We ran DFT (PBEsol) on interstitial He at the dislocation whose line lies at 60° to its 1/2⟨110⟩ Burgers vector in cubic aluminum (space group Fm-3m) (Burgers vector 1/2⟨110⟩, line along ⟨110⟩, glide plane (111), one defect per 8.5 Å of line) and found that its d_NN(He) at the dislocation core is 2.14 Å, its Löwdin charge on He at the dislocation core is 0.12 e, its lowest-energy site to core center distance is 2.0 Å and its percentage excess in Voronoi volume at its preferred site in the pristine core is 5.5 %.